Compound; Symmetry; Case; Theory; Remark; Result
Fe3Ni2; -; slab model of the (001) surface, thickness ≈ 13 Å, indexed as {100} in the underlying tetragonal cell; DFT (PBEsol); -; "unit cell dimension a 2.619 Å; b-axis lattice constant 3.173 Å; average nearest-neighbor distance 2.409 Å; separation of the outermost nuclei along the surface normal 11.73 Å"
Ca3Au; Pnma, No. 62; (100) surface plane, 3.9 Å thick layer; MACE-MPA-0 (machine-learned potential); -; surface energy per unit area 0.5 J/m²
RbInS2; I-42d; (110) surface, 5.2 Å film; MACE-MPA-0 (machine-learned potential); -; surface energy per unit area 0.2 J/m²
Ni2Cu; P-3m1, No. 164; (11-20) surface plane, 6.3 Å thick layer; DFT-LDA; doubtful: it includes the strain energy of another functional's geometry; surface energy per unit area 3.1 J/m²
beta-MoTe2; -; Sb incorporated on the Te sublattice (Sb_Te) (site 2 of 4), 12.5% Sb doping; PBE+D3(BJ); -; "unit cell dimension a 6.332 Å; b-axis lattice constant 3.455 Å; cell length c 13.10 Å; mean dopant–neighbour distance over the 3 closest atoms 2.739 Å; relative change in mean atomic volume -1.584 %"
alpha-GeTe; R3m, No. 160; neutral Ge antisite on the Te site (Ge_Te), 32-atom supercell at -1.6% (0001) epitaxial strain; DFT (PBEsol); -; "average outward displacement of the defect's nearest neighbors -0.208 Å; largest host-atom relaxation distance 0.307 Å"
TaTi2C2Si; P3m1, No. 156; Ga incorporated on the Si sublattice (Ga_Si) (next to 6 Ti), 16.7% Ga doping; PBEsol+SOC; -; electronic density of states near the Fermi level (within about 0.4 eV) 0.342 states/eV per atom
Al6PAs5; P3m1; neutral Al vacancy (site 1 of 6), 36-atom cell, from the pure elements; DFT-LDA; -; formation energy E_f 4.0 eV
NbW3; Cmmm, No. 65; (010) surface plane, 4.5 Å thick layer; DFT (PBEsol); -; electronic density of states near the Fermi level (within about 0.2 eV) 0.924 states/eV per atom
CuSn4; Ccce; -; PBE+D3; -; electronic density of states near the Fermi level (within about 0.2 eV) 0.427 states/eV per atom
Ag4WO4; I4/mmm; (001) surface, 4.8 Å film; DFT-LDA; -; electron affinity 4.2 eV
In8TeSSe6; Cm, No. 8; -; PBE+D3(BJ); -; "calculated max. energy gap near E_F 0.303 eV; calculated gap between the highest occupied and lowest unoccupied levels 0.303 eV"